1. Ba2Pd4GaAs3 in P-4m2: DFT (r2SCAN) E_form -0.81 eV/atom
2. Ag2Mn3(P2O7)2 in P-1: r2SCAN+U E_form -2.19 eV/atom
3. Cu2PdGe in Fmmm: DFT (r2SCAN) E_form -0.12 eV/atom
4. Ce2CoNi2 in C2/m: DFT (r2SCAN) E_form -0.25 eV/atom
5. Cs2HAsO4·2H2O in P21/c: DFT (r2SCAN) E_form -1.44 eV/atom
6. NiCu2Zn9 in P-1: DFT (r2SCAN) E_form -0.09 eV/atom
7. Rb2FeCl2F2 in C2/m: r2SCAN+U E_form -2.35 eV/atom
8. LaCu2In in Pmma: DFT (r2SCAN) E_form -0.33 eV/atom